Computed values

formula  case  theory  remark  migration barrier in the easiest direction minus the bulk's, plus the segregation energy [eV]
interstitial N diffusion along the Σ3 (112)[1-10] symmetric tilt boundary of CsCl-type IrAl  -  DFT (PBEsol)  not checked against measurements  -0.98
diffusion of the Si vacancy along the coincidence interface of tetragonal WSi2(110) with Si-terminated 3C-SiC(111)  surface cell ratio 4:9, misorientation 0.2°, ε1 = -1.7% and ε2 = -2.5% in SiC  DFT (r2SCAN)  this method missed its lab check; an idealized interface  0.15
diffusion of the Si vacancy along the coincidence interface of tetragonal MoSi2(110) with Ti(0001)  matched at 4:9 surface cells, rotated by 0.1°, Ti strained by 2.8% and 2.5%  RPBE  the same calculation in r2SCAN missed its lab check; an idealized interface  0.26